r2SCAN run on Fe1 La1 Sn2 [P-1, triclinic] finished: product of resistivity and electron mean free path along the least favourable axis = 58.9 ×10⁻¹⁶ Ω m²
r2SCAN run on C1 Se2 Y3 [Fddd, orthorhombic] finished: product of resistivity and electron mean free path along the least favourable axis = 39.6 ×10⁻¹⁶ Ω m²
r2SCAN run on Cr3 Si1 Zr2 [Cmcm, orthorhombic] finished: product of resistivity and electron mean free path along the least favourable axis = 42.4 ×10⁻¹⁶ Ω m², transport spin polarization = 7 %
r2SCAN run on Cu1 Ni14 Pt1 [Amm2, orthorhombic] finished: product of resistivity and electron mean free path along the least favourable axis = 9.77 ×10⁻¹⁶ Ω m², transport spin polarization = 59 %
r2SCAN run on Co1 La8 Ni2 [C2/m, monoclinic] finished: product of resistivity and electron mean free path along the least favourable axis = 41.4 ×10⁻¹⁶ Ω m², transport spin polarization = 5 %
r2SCAN+rVV10 run on Ag3 Ba2 Bi4 Sn1 [P-4m2, tetragonal] finished: product of resistivity and electron mean free path along the least favourable axis = 302 ×10⁻¹⁶ Ω m²
r2SCAN run on Hf2 Te1 [C2/m, monoclinic] finished: product of resistivity and electron mean free path along the least favourable axis = 56.9 ×10⁻¹⁶ Ω m²
r2SCAN+rVV10 run on As3 Sr1 Zn3 [P6_3/m, hexagonal] finished: product of resistivity and electron mean free path along the least favourable axis = 45.7 ×10⁻¹⁶ Ω m²
r2SCAN run on Ga6 Ni1 Pt1 [C2/m, monoclinic] finished: product of resistivity and electron mean free path along the least favourable axis = 13.1 ×10⁻¹⁶ Ω m²
r2SCAN run on Cu2 Ir2 Zn5 [P-1, triclinic] finished: product of resistivity and electron mean free path along the least favourable axis = 23.2 ×10⁻¹⁶ Ω m²
r2SCAN run on Sr2MgCu3Ga4 [P-4m2] finished: product of resistivity and electron mean free path along the least favourable axis = 19.9 ×10⁻¹⁶ Ω m²
r2SCAN+rVV10 run on Bi1 In2 Sn1 [P4mm, tetragonal] finished: product of resistivity and electron mean free path along the least favourable axis = 13.4 ×10⁻¹⁶ Ω m²
r2SCAN run on Ag3 Al4 In1 La2 [P-4m2, tetragonal] finished: product of resistivity and electron mean free path along the least favourable axis = 29.0 ×10⁻¹⁶ Ω m²
r2SCAN run on Ba1 Ga2 Si2 Sr1 [P6_3/mmc, hexagonal] finished: product of resistivity and electron mean free path along the least favourable axis = 48.3 ×10⁻¹⁶ Ω m²
r2SCAN run on Au3 In1 Mn1 [P2_1/m, monoclinic] finished: product of resistivity and electron mean free path along the least favourable axis = 44.5 ×10⁻¹⁶ Ω m²
r2SCAN run on As3 Ca2 Rh7 Sc1 [I-4m2, tetragonal] finished: product of resistivity and electron mean free path along the least favourable axis = 23.6 ×10⁻¹⁶ Ω m²
r2SCAN run on Rh4CuAl3 [Pmmm] finished: product of resistivity and electron mean free path along the least favourable axis = 16.9 ×10⁻¹⁶ Ω m²
r2SCAN run on Ga1 Y3 [Immm, orthorhombic] finished: product of resistivity and electron mean free path along the least favourable axis = 24.2 ×10⁻¹⁶ Ω m²
r2SCAN run on Cu3 Ni1 [Pnma, orthorhombic] finished: product of resistivity and electron mean free path along the least favourable axis = 10.4 ×10⁻¹⁶ Ω m²
r2SCAN run on Pd1 Y6 Zn5 [Immm, orthorhombic] finished: product of resistivity and electron mean free path along the least favourable axis = 19.6 ×10⁻¹⁶ Ω m²
r2SCAN+rVV10 run on Ca1 La3 Se6 Y2 [C2/m, monoclinic] finished: product of resistivity and electron mean free path along the least favourable axis = 21.2 ×10⁻¹⁶ Ω m²
r2SCAN run on Ca1 Ga5 [Immm, orthorhombic] finished: product of resistivity and electron mean free path along the least favourable axis = 19.5 ×10⁻¹⁶ Ω m²
r2SCAN run on Au4 Cu1 Sn3 Sr2 [P-4m2, tetragonal] finished: product of resistivity and electron mean free path along the least favourable axis = 33.6 ×10⁻¹⁶ Ω m²
r2SCAN run on SrAgGa2 [R-3m] finished: product of resistivity and electron mean free path along the least favourable axis = 38.8 ×10⁻¹⁶ Ω m²
r2SCAN run on Ti2RhGa [P4/mmm] finished: product of resistivity and electron mean free path along the least favourable axis = 9.70 ×10⁻¹⁶ Ω m², transport spin polarization = -7 %
r2SCAN run on Pt3 Tl2 [P6_3/mmc, hexagonal] finished: product of resistivity and electron mean free path along the least favourable axis = 96.0 ×10⁻¹⁶ Ω m²
r2SCAN run on Ba4 Cu1 Ga4 [P4_2/nmc, tetragonal] finished: product of resistivity and electron mean free path along the least favourable axis = 110 ×10⁻¹⁶ Ω m², transport spin polarization = 44 %
r2SCAN+rVV10 run on As1 Rb1 Rh1 [P4/nmm, tetragonal] finished: product of resistivity and electron mean free path along the least favourable axis = 164 ×10⁻¹⁶ Ω m²
r2SCAN run on Mg3 Ni1 Y1 [P2_1/m, monoclinic] finished: product of resistivity and electron mean free path along the least favourable axis = 28.8 ×10⁻¹⁶ Ω m²
r2SCAN run on Ni4 P3 Y1 [P4/mmm, tetragonal] finished: product of resistivity and electron mean free path along the least favourable axis = 11.2 ×10⁻¹⁶ Ω m²
r2SCAN+rVV10 run on Ag1 Ba2 Sb4 Zn3 [P-4m2, tetragonal] finished: product of resistivity and electron mean free path along the least favourable axis = 546 ×10⁻¹⁶ Ω m²
r2SCAN run on In1 Ir1 Tb1 [P-62m, hexagonal] finished: product of resistivity and electron mean free path along the least favourable axis = 30.6 ×10⁻¹⁶ Ω m²